Crystal & Case & Theory & Remark & net charge on the reacting Si atom from Bader analysis of the transition state [e] & net charge on the reacting O atom from Bader analysis of the transition state [e] & net charge on the reacting B atom from Bader analysis of the transition state [e] & net charge on the reacting Cl atom from Bader analysis of the transition state [e] \\
\hline
bare siloxane-terminated α-quartz SiO$_{2}$(0001) & reaction BCl3 → BCl2* + Cl* (dissociative adsorption), computational cell spanning 1.44 nm^2 & r²SCAN+rVV10 & charges from the smooth valence density & 3.15 & -1.63 & 2.19 & -0.71 \\